Computed values

With DFT (r2SCAN), we obtain for CsK3H4 (I4/mmm) (+1.6% biaxial strain in the (001) plane) an energy relative to the unstrained cell of 1.218 meV/atom and a mean in-plane stress, positive in tension of 0.458 GPa. With DFT (r2SCAN), we obtain for LaSc3N4 (P-43m, No. 215) a formation energy of -1.70 eV/atom. With r2SCAN+rVV10, we obtain for CaBa2Br6 (R-3m) an electron effective mass of 0.89 m_e. Calculations on PtAlSi (F-43m, No. 216) (with the lattice vectors of PtGaSi) with hybrid DFT (HSE06) yield a density of states within about 0.2 eV of the Fermi level of 0.290 states/eV per atom and a mean Fermi velocity of 10.51 10⁵ m/s. With DFT (r2SCAN), we obtain for ZrW5N6 (P-3m1, No. 164) a density of 14.43 g/cm³, a mean distance to the nearest neighbour of 2.154 Å, a lattice constant a of 3.261 Å, a lattice constant c of 13.68 Å and a mean distance from the W site to its 6 nearest neighbours of 2.184 Å. Calculations on MgZn5S3Se3 (P3m1) (-1.2% biaxial strain in the (0001) plane) with hybrid DFT (HSE06) yield a calculated smallest direct gap of 2.801 eV. With DFT (r2SCAN), we obtain for Al2Ga2TiO8 (C2/m, No. 12) (remark: doubtful) a hole mass (harmonic mean over directions) of 3.560 m_e. Calculations on WCo3Al2 (P4/mmm, No. 123) (ε_biax = -0.75% in the (001) plane) with PET-OMat-S (machine-learned potential) yield an energy relative to the unstrained cell of 1.442 meV/atom and a mean in-plane stress, positive in tension of -2.600 GPa. Calculations on Pd3PtAg2Ga2 (I4mm, No. 107) with DFT-PBEsol yield a density of states within about 0.4 eV of the Fermi level of 0.280 states/eV per atom, a shear modulus (Hill average) of 54.65 GPa, a Young's modulus (Hill average) of 147.7 GPa, a highest zone-centre vibration of the computed cell of 228.8 cm⁻¹, an energy of mixing from Pt2AgGa and Pd2AgGa in the P4/mmm structure of -5.035 meV/atom and a Poisson's ratio (Hill average) of 0.352. Calculations on WMoIrPt (Pmmm, No. 47) with DFT-PBEsol yield a formation energy of -0.30 eV/atom. With OFR2, we obtain for cubic BaMoO3 (uniaxial strain ε = +0.5% along [001]) a density of states within about 0.2 eV of the Fermi level of 0.380 states/eV per atom, an energy relative to the unstrained cell of 0.109 meV/atom and a uniaxial stress, positive in tension of 0.861 GPa. Calculations on ordered HfS1.5Se0.5 (Pm, No. 6) (ε_biax = -2.25% in the (100) plane) with r2SCAN+D3(BJ) yield a calculated band gap of 0.79 eV. Calculations on GeBi4STe6 (P-3m1, No. 164) with optPBE-vdW yield a hole mass (harmonic mean over directions) of 0.205 m_e. Calculations on NaHgSe (C2/m, No. 12) with optB88-vdW yield a volume of 28.6 Å³/atom. With DFT (r2SCAN), we obtain for Ir2CoNi (C2/m, No. 12) a lattice constant a of 8.524 Å, a lattice constant b of 2.647 Å, a lattice constant c of 4.612 Å, a density of 16.28 g/cm³, a mean distance to the nearest neighbour of 2.586 Å and a β of the conventional cell of 100.2 °. With DFT-PBEsol, we obtain for ordered CsCaAs0.5Sb0.5 (P4mm, No. 99) a volume of 38.7 Å³/atom. Calculations on AgPN2 (I-42d) (at 8 GPa) with DFT-PBEsol yield a lowest optical phonon at the zone centre (negative if imaginary) of 99.37 cm⁻¹, a mean electronic relative permittivity of 6.184, a long-wavelength refractive index (mean over directions) of 2.487 and a birefringence (extraordinary less ordinary index) of -0.075. With WC, we obtain for Ca2AgAl7 (P-4m2, No. 115) a density of states within about 0.2 eV of the Fermi level of 0.206 states/eV per atom. With r2SCAN+D4, we obtain for Cs2GaCl5 (I4mm, No. 107) (with the lattice vectors of Cs2InCl5) a lowest optical phonon at the zone centre (negative if imaginary) of 33.07 cm⁻¹, a mean electronic relative permittivity of 2.433, a long-wavelength refractive index (mean over directions) of 1.560 and a birefringence (extraordinary less ordinary index) of -0.036. Calculations on ordered AlSb0.75As0.25 (R-3m, No. 166) with DFT-PBEsol yield a density of states within about 0.2 eV of the Fermi level of 0.413 states/eV per atom. Calculations on Sn2SiS2Se4 (P3m1, No. 156) with r2SCAN+D3(BJ) yield a volume of 23.5 Å³/atom. Calculations on ordered Zn0.5Cd0.5SnP1.5As0.5 (P1, No. 1) (ε_biax = +1% in the (001) plane) with hybrid DFT (HSE06) yield a longest distance from Cd to its first shell of neighbours of 2.648 Å and a strain normal to the (001) plane of -1.032 %. Calculations on ordered MoS0.75Se0.5Te0.75 (P3m1, No. 156) with rev-vdW-DF2 yield a volume of 21.1 Å³/atom. Calculations on CaGeF4 (Amm2, No. 38) with EV93 yield a calculated smallest direct gap of 5.028 eV. Calculations on TiSnPtS6 (R3, No. 146) (ε_biax = +2.4% in the (0001) plane) with rVV10 (remark: doubtful: the cells may differ in a second way, such as a distortion that only some of them made, so their differences needn't come from the stated change) yield an energy relative to the unstrained cell of 9.007 meV/atom. With PET-OMAD-S (machine-learned potential), we obtain for Cd2AgAu5 (I4/mmm, No. 139) a shear modulus (Hill average) of 23.02 GPa, a Young's modulus (Hill average) of 65.12 GPa, an elastic constant C11 of 156.7 GPa, an elastic constant C12 of 106.4 GPa, an elastic constant C13 of 115.4 GPa and an elastic constant C33 of 152.1 GPa. With DFT-PBEsol, we obtain for ordered Ge0.25Si0.75 (P-4m2, No. 115) a calculated band gap of 0.25 eV. With SevenNet-0 (machine-learned potential), we obtain for SrPb2F6 (Immm, No. 71) a lowest optical phonon at the zone centre (negative if imaginary) of 51.31 cm⁻¹. Calculations on ZrSe5 (Cmcm, No. 63) with PET-OMAD-S+D3(BJ) (machine-learned potential) yield a shear modulus (Hill average) of 18.38 GPa, a Young's modulus (Hill average) of 47.47 GPa and a Poisson's ratio (Hill average) of 0.291. Calculations on AlBNP (P3m1, No. 156) (ε_biax = +1.5% in the (0001) plane) with DFT (r2SCAN) yield a strain normal to the (0001) plane of -0.425 %. Calculations on Nowotny–Juza LiZnP with hybrid DFT (HSE06) yield a calculated band gap of 1.94 eV. In experiments on it, the band gap is 2.04 eV (direct). With LDA (VWN), we obtain for CsRb2At3 (P-3m1, No. 164) an electron effective mass of 0.27 m_e.